First-principles data

When Mg₄Si₇O₁₈ in Cccm, #66 is calculated with DFT-r2SCAN, the net magnetization is 0.00 μB/atom.
When Pd₉Ni₃Ti₄ in P6̄m2, #187 is calculated with DFT-r2SCAN, the net magnetization is 0.00 μB/atom.